When Pd<sub>9</sub>Al<sub>2</sub>Te (palladium aluminum telluride) (space group No. 123) is calculated with r²SCAN, the interband imaginary permittivity ε″ at 0.5 eV is 64, the interband imaginary permittivity ε″ at 0.75 eV is 50, the interband imaginary permittivity ε″ at 1 eV is 46, the interband imaginary permittivity ε″ at 1.25 eV is 37, the interband imaginary permittivity ε″ at 1.5 eV is 37 and the interband imaginary permittivity ε″ at 2 eV is 29.
When Ti2Ni2PtCuAl2 (space group P-4m2) is calculated with r²SCAN, the mean Ti Bader volume is 9.5 Å³, the mean Ni Bader volume is 16.2 Å³, the mean Pt Bader volume is 24.4 Å³, the mean Cu Bader volume is 16.8 Å³ and the mean Al Bader volume is 7.3 Å³.
We ran r²SCAN on MgRh<sub>3</sub>C (magnesium rhodium carbide) (space group No. 221) and found that its interband imaginary permittivity ε″ at 0.5 eV is 19, its interband imaginary permittivity ε″ at 0.75 eV is 16, its interband imaginary permittivity ε″ at 1 eV is 23, its interband imaginary permittivity ε″ at 1.25 eV is 25, its interband imaginary permittivity ε″ at 1.5 eV is 29 and its interband imaginary permittivity ε″ at 2 eV is 33.
When RbI<sub>3</sub> (rubidium iodide) (space group No. 62) is calculated with r2SCAN+rVV10, the bulk elastic modulus is 12 GPa.
When C<sub>2</sub>H<sub>6</sub>N<sub>4</sub>S (space group No. 15) is calculated with r2SCAN+rVV10, the mean C Bader volume is 5.6 Å³, the mean H Bader volume is 3.0 Å³, the mean N Bader volume is 15.4 Å³ and the mean S Bader volume is 29.3 Å³.
We ran r2SCAN+rVV10 on SrCu2SnSe4 (space group I222) and found that its electron effective mass is 0.47 m_0.
When intermetallic Pt<sub>8</sub>Cu<sub>2</sub>Sn (space group No. 12) is calculated with r²SCAN, the V<sub>zz</sub> at the Cu nucleus is -1.05 ×10²¹ V/m², the η<sub>Q</sub>(Cu) is 0.84, the size of the Cu NMR quadrupolar coupling C<sub>Q</sub> is 5.60 MHz, the maximum copper nuclear quadrupole resonance (NQR) frequency is 3.11 MHz, the V<sub>zz</sub> at the Sn nucleus is 4.93 ×10²¹ V/m² and the η<sub>Q</sub>(Sn) is 0.75.
We ran r²SCAN on intermetallic Ca<sub>2</sub>Au<sub>3</sub>Zn<sub>6</sub> (space group No. 189) and found that its mean atomic volume is 19 Å³ per atom.
When intermetallic VRh<sub>3</sub> (space group No. 59) is calculated with r²SCAN, the calculated E<sub>g</sub> is 0.0 eV.
We ran r2SCAN+U on MgMnF<sub>4</sub> (magnesium manganese fluoride) (space group No. 15) and found that its bulk elastic modulus is 87 GPa.
When CaPdP (space group I41md) is calculated with r²SCAN, the Re(ε) at 633 nm is 0.40 and the optical dielectric constant (imaginary part, 633 nm) is 16.
We ran r²SCAN on Li4Rh2TlIn (space group P-4m2) and found that its distance between the nearest lithium and rhodium atoms is 2.70 Å, its distance between the nearest rhodium and indium atoms is 2.70 Å, its closest Li–Li contact distance is 2.73 Å and its distance between the nearest lithium and thallium atoms is 2.73 Å.